First-principles data

Calculations on a neutral vanadium-site vacancy (v_V) (next to 2 Ru and 6 V) in RuV7 (space group Im-3m, No. 229) (32-site supercell, μ_Ru at the Ru-rich limit) with r2SCAN yield a defect formation energy of 2.87 eV.